compound & symmetry & case & method & remark & mean electronic relative permittivity & long-wavelength refractive index (mean over directions) \\
\hline
Al₃BP₄ & Pmm2 & - & GGA-PBEsol & doubtful & 9.354 & 3.058 \\
NaRhSe₂ & R3̄m & - & LDA & doubtful & 15.36 & 3.920 \\
MgCd₃Te₃Se & Pm & - & r²SCAN & doubtful & 6.440 & 2.538 \\
In₂Al₃GaP₆ & P1 & - & r²SCAN & - & 8.370 & 2.893 \\
Zn₃Se₂Te & Imm2 & - & LDA & doubtful & 8.171 & 2.859 \\
MgZnSn₂O₆ & Imm2 & - & GGA-PBEsol & doubtful & 3.695 & 1.922 \\
RbPbTlBr₆ & P312 & under biaxial strain of +1.5% in the (112̄0) plane & r²SCAN & - & 3.383 & 1.839 \\
Bi2InS4Cl & C2/m & - & GGA-PBEsol & - & 11.05 & 3.324 \\
CaPdH₄ & Immm & - & r²SCAN & - & 5.845 & 2.418 \\
Ba3SrHf2S8 & C2 & - & r²SCAN & - & 4.378 & 2.092 \\
Be₂ZnCdSe₄ & Pm & - & r²SCAN & - & 6.073 & 2.464 \\
Li₃H₃I₂ClBr₃ & Cm & - & GGA-PBEsol & - & 3.237 & 1.799 \\